DFT results

formula; symmetry; case; method; calculated band gap [eV]
alpha-diplatinum silicide; -; -; PBEsol+SOC; 0.00
orthorhombic ordered In₀.₅Al₀.₅P₀.₅As₀.₅; Pmm2; on the lattice of InGaPAs; LAK; 1.77